Computed values

Crystal  Case  Theory  Remark  Energy of removal at the most favourable site found, using surface ligands where any are needed [eV]
rearranged form of bare C54-TiSi$_{2}$(001), after adsorbing 7.7 I per nm²  removal of one surface atom as TiI4(g), surface unit cell of 1.57 nm²  rev-vdW-DF2//r2SCAN+rVV10  not checked against measurements; a rebuilt layer, which a real surface needn't reach; an upper bound  1.48